Simulation summary

DFT (PBEsol) gives Y2TaNbO8 (P1) a mean electron mass of 1.44 m_e.
DFT (PBEsol) predicts that InGaAlAs3 (Cm) (remark: doubtful: the gap is so narrow that the bands may be inverted) has a mean electron mass of 0.02 m_e.
revPBE predicts that Cs2TeSe2 (Cmc21) has a mean electron mass of 0.53 m_e.
PW91 gives a 2D slab of BN (P-6m2) (3 ML) a mean electron mass of 0.53 m_e.
DFT-LDA gives ordered In0.5Ga0.5Se (P63mc) a mean electron mass of 0.07 m_e.
DFT (PBE) gives ordered Al0.5In0.5N (R3m) a mean electron mass of 0.14 m_e.
WC gives Sn2GeSiO8 (P-1) a mean electron mass of 0.21 m_e.
r²SCAN+D3(BJ) predicts that a sheet of bismuthinite (Bi2S3) (Pnma) (1 layer) has a mean electron mass of 0.36 m_e.
r²SCAN+D3(BJ) predicts that a 2D slab of ordered Hf0.8Zr0.2Se2 (C2/m) (thickness 1 layer) (remark: doubtful) has a mean electron mass of 0.40 m_e.
DFT (PBE) predicts that a sheet of Sn2PtSSe5 (Cm) (1 layer) (remark: doubtful) has a mean electron mass of 0.67 m_e.
r2SCAN meta-GGA gives ScInAl2O6 (Cm) a mean electron mass of 0.40 m_e.
DFT (PBEsol) gives NaGeNO (Pca21) a mean electron mass of 0.33 m_e.
optB88-vdW gives a 2D slab of Bi2Sb2SeSTe4 (Cm) (2 ML) a mean electron mass of 0.12 m_e.
DFT-LDA gives pseudobrookite-type Al2TiO5 a mean electron mass of 2.27 m_e.
DFT (PBEsol) gives SrPbTi2O6 (I-42m) (remark: doubtful) a mean electron mass of 0.63 m_e.
GFN1-xTB (tight binding) predicts that SnGeSi8C10 (P1) (remark: doubtful) has a mean electron mass of 0.42 m_e.
DFT-LDA gives a 2D slab of SnPtSe4 (C2/m) (2 ML) a mean electron mass of 0.50 m_e.
WC gives BaSrSnTiO6 (F-43m) a mean electron mass of 0.46 m_e.
r²SCAN+D3(BJ) predicts that ordered GaTe0.5Se0.5 (P63mc) (remark: doubtful) has a mean electron mass of 0.30 m_e.
DFT (PBE) gives In2Al3P2As3 (R3m) (remark: doubtful) a mean electron mass of 0.37 m_e.
DFT (PBE) gives InGa4P5 (Imm2) a mean electron mass of 0.09 m_e.
DFT (PBEsol) gives Cu2InAlO4 (P-3m1) a mean electron mass of 0.53 m_e.
PBE+D3(BJ) predicts that 24H-CdI2 (P3m1) has a mean electron mass of 0.74 m_e.
GLLB-SC predicts that Mg6SeS5 (P31m) has a mean electron mass of 0.30 m_e.